First-principles data

With hybrid DFT (HSE06), we obtain for Zn3Rh2Ba (space group P6/mmm, hexagonal) a mean atomic volume of 19.2 Å³/atom. Calculations on BaMg4Ga2Pb (space group P4/mmm) with hybrid DFT (HSE06) yield a ΔE_f of -0.29 eV atom⁻¹.